Calculated properties

Formula & Case & Method & Remark & Segregation energy from a substitutional site in bulk Cu (negative if bound) [eV] \\
\hline
S impurity at a Σ19 [1$\bar{1}$0](331) symmetric tilt GB in fcc Cu & interstitial site of lowest energy, 1 impurity atom per 1.11 nm² & r2SCAN & this method missed its lab check & -0.66 \\